Within PBE, Ti2NbN3 (Immm) is found to have a density of states within about 0.2 eV of the Fermi level of 0.442 states/eV per atom.
ZrHfNbN3 (Imm2) was studied in rSCAN, where its density of states within about 0.2 eV of the Fermi level equals 0.308 states/eV per atom.
Within LDA, tetragonal NiRuAl$_{2}$ (P4/mmm, no. 123) is found to have a density of states within about 0.2 eV of the Fermi level of 0.338 states/eV per atom and a mean Fermi velocity of 5.474 10⁵ m/s.
trigonal Fe$_{2}$Ni (P$\bar{3}$m1, no. 164) (-1.2% biaxial strain in the (0001) plane) was studied in LDA, where its density of states within about 0.2 eV of the Fermi level equals 1.242 states/eV per atom, its mean Fermi velocity equals 2.651 10⁵ m/s, its spin polarisation near the Fermi level equals -74.31 % and its largest spin moment on one atom equals 2.640 μB.
B2 AuCd (Pm$\bar{3}$m, no. 221) was studied in PBE, where its density of states within about 0.2 eV of the Fermi level equals 0.252 states/eV per atom and its mean Fermi velocity equals 15.07 10⁵ m/s.
Within PBEsol, rhombohedral CuGaSn$_{2}$O$_{6}$ (R3, no. 146) (remark: doubtful) is found to have a density of states within about 0.2 eV of the Fermi level of 0.184 states/eV per atom.
Within PBEsol, CrP2 (P6/mmm) (remark: not the ground state) is found to have a density of states within about 0.2 eV of the Fermi level of 0.985 states/eV per atom, a mean Fermi velocity of 3.814 10⁵ m/s, a spin polarisation near the Fermi level of 42.37 %, an elastic constant C11 of 112.0 GPa, an elastic constant C12 of 153.6 GPa and an elastic constant C13 of 45.59 GPa.
Within r2SCAN, tetragonal Ti$_{2}$CS$_{2}$ (I4/mmm, no. 139) (on the lattice of Hf2CS2) (remark: doubtful) is found to have a density of states within about 0.2 eV of the Fermi level of 0.278 states/eV per atom.
Within PBEsol, hexagonal ZrMoN$_{2}$ (P$\bar{6}$m2, no. 187) (at 5 GPa) is found to have a density of states within about 0.2 eV of the Fermi level of 0.532 states/eV per atom and a mean Fermi velocity of 2.702 10⁵ m/s.
Within LAK, PbSi3C2Ge2 (Cm) is found to have a density of states within about 0.2 eV of the Fermi level of 0.265 states/eV per atom.
Within vdW-DF-cx, monoclinic VTi$_{3}$Si$_{2}$Ge$_{2}$ (Pm, no. 6) (+2.4% biaxial strain in the (010) plane) is found to have a density of states within about 0.2 eV of the Fermi level of 0.544 states/eV per atom, an energy relative to the unstrained cell of 12.14 meV/atom and a mean in-plane stress, positive in tension of 5.231 GPa.
orthorhombic Pd$_{4}$Ni$_{2}$Si$_{3}$ (Amm2, no. 38) was studied in r2SCAN+rVV10, where its density of states within about 0.2 eV of the Fermi level equals 0.219 states/eV per atom.
Within PBEsol, trigonal Pt$_{3}$In$_{5}$Al (P3m1, no. 156) is found to have a density of states within about 0.2 eV of the Fermi level of 0.378 states/eV per atom.
Within LDA, orthorhombic CoTe$_{2}$ is found to have a density of states within about 0.2 eV of the Fermi level of 0.871 states/eV per atom.
Within r2SCAN, rock-salt YSb (Fm-3m) is found to have a density of states within about 0.2 eV of the Fermi level of 0.110 states/eV per atom, a shear modulus (Hill average) of 39.80 GPa, a Young's modulus (Hill average) of 98.79 GPa, an elastic constant C11 of 151.4 GPa, an elastic constant C12 of 19.68 GPa and an elastic constant C44 of 28.05 GPa.
tetragonal PbSn (I$\bar{4}$m2, no. 119) (at 2 GPa) was studied in r2SCAN, where its density of states within about 0.2 eV of the Fermi level equals 0.504 states/eV per atom and its mean Fermi velocity equals 12.68 10⁵ m/s.
Within vdW-DF, rhombohedral Ge$_{2}$C$_{3}$ (R3m, no. 160) (on the lattice of Si2C3) (remark: doubtful: the k-mesh, or the interpolation on it, may be too coarse) is found to have a density of states within about 0.2 eV of the Fermi level of 0.167 states/eV per atom.
monoclinic PdNi$_{3}$Si$_{4}$ (Pm, no. 6) (-1.2% uniaxial strain along [001]) was studied in PBE, where its density of states within about 0.2 eV of the Fermi level equals 0.251 states/eV per atom.
Within PBEsol, monoclinic TaTiPd$_{2}$Si$_{4}$ (Pm, no. 6) is found to have a density of states within about 0.2 eV of the Fermi level of 0.353 states/eV per atom.
Within LDA, β-NiAl is found to have a density of states within about 0.2 eV of the Fermi level of 0.394 states/eV per atom and a mean Fermi velocity of 7.630 10⁵ m/s.
Within PBE, tetragonal TiMo (P4/mmm, no. 123) is found to have a density of states within about 0.2 eV of the Fermi level of 1.310 states/eV per atom, a mean Fermi velocity of 3.951 10⁵ m/s, a spin polarisation near the Fermi level of -5.50 %, a largest spin moment on one atom of 0.203 μB, a Drude plasma energy (mean over directions) of 6.874 eV and a Drude plasma energy (in the basal plane) of 6.987 eV.
Within r2SCAN, hcp Li (P6$_{3}$/mmc, no. 194) is found to have a density of states within about 0.2 eV of the Fermi level of 0.452 states/eV per atom and a mean Fermi velocity of 8.703 10⁵ m/s.
antiperovskite MgCNi$_{3}$ (+1.6% uniaxial strain along [001]) was studied in AM05, where its density of states within about 0.2 eV of the Fermi level equals 0.881 states/eV per atom.
Within PBE, rhombohedral AuZn (R$\bar{3}$m, no. 166) is found to have a density of states within about 0.2 eV of the Fermi level of 0.304 states/eV per atom and a mean Fermi velocity of 10.89 10⁵ m/s.
Within LDA, orthorhombic P (Cmce, no. 64) (+1.6% biaxial strain in the (010) plane) is found to have a density of states within about 0.2 eV of the Fermi level of 0.047 states/eV per atom.
Within TPSS, tetragonal Sb$_{2}$S$_{2}$Te (I4/mmm, no. 139) (at 3 GPa) (remark: doubtful) is found to have a density of states within about 0.2 eV of the Fermi level of 0.116 states/eV per atom.
trigonal PtTe$_{2}$ (P$\bar{3}$m1, no. 164) was studied in r2SCAN+rVV10, where its density of states within about 0.2 eV of the Fermi level equals 0.380 states/eV per atom and its mean Fermi velocity equals 5.498 10⁵ m/s.
Within PBE, monoclinic Ti$_{2}$SiGe (P2/m, no. 10) (-3.6% uniaxial strain along [100]) is found to have a density of states within about 0.2 eV of the Fermi level of 0.556 states/eV per atom, an energy relative to the unstrained cell of 9.094 meV/atom and a uniaxial stress, positive in tension of -5.736 GPa.
Within LDA, Hf2TiVN4 (Cmmm) (+1% biaxial strain in the (001) plane) is found to have a density of states within about 0.2 eV of the Fermi level of 0.456 states/eV per atom, a spin polarisation near the Fermi level of -5.57 % and a largest spin moment on one atom of 0.874 μB.
A 2D sheet of MgSiS$_{3}$ was studied in PBEsol+SOC, where its density of states within about 0.2 eV of the Fermi level equals 0.326 states/eV per atom.
Within SCAN, monoclinic GePb$_{6}$C (Pm, no. 6) is found to have a density of states within about 0.2 eV of the Fermi level of 0.428 states/eV per atom.
trigonal PbSnNSb (P3m1, no. 156) was studied in PBE, where its density of states within about 0.2 eV of the Fermi level equals 0.308 states/eV per atom and its mean Fermi velocity equals 10.02 10⁵ m/s.